r²SCAN ΔSCF on r²SCAN+rVV10 geometries gives a surface Ni atom (bonded to H, 6 Al and 4 Ni, and to 2 B of the adsorbate; level with the adsorbate-free surface's top heavy atom) beside reacted B2H6 (split into B2H5 (on Al and Ni) and H (on Ni)) on clean NiAl(110) (adsorbed at a surface density of 1.08 × 10¹⁴ per cm²) (remark: its lab check passed, but had no case like this; other products may be lower) a Ni 2p3/2 binding energy (referenced to the Fermi level, calibrated to one measured line) of 853.28 eV, a Ni 2p3/2 core-level shift with respect to the substrate line of 0.41 eV, a Ni 2p3/2 initial-state shift vs. the substrate line of 0.47 eV and a relaxation contribution to the Ni 2p3/2 chemical shift with respect to the substrate peak of -0.06 eV.